First-principles data

r²SCAN+rVV10 predicts that a free-standing Hf$_{0.5}$Zr$_{0.5}$O$_{2}$ slab (parent phase: tetragonal P42/nmc, orientation: (100), cation layers: 8) (indexed on a 3.6 × 3.6 × 5.2 Å cell, Hf and Zr in alternate planes, with 1 H2O taken up on each face per 37 Å² cell) (remark: not checked against measurements; it may have no barrier to the lower form; only metastable) has a diagonal component of the surface stress tensor along the 5.18 Å cell edge (tension positive) of -1.46 N/m, a diagonal component of the surface stress tensor perpendicular to the 5.18 Å lattice vector (tension taken as positive) of 1.76 N/m and an absolute value of the shear surface stress τ$_{xy}$ with x parallel to the 5.18 Å lattice vector of 0.86 N/m.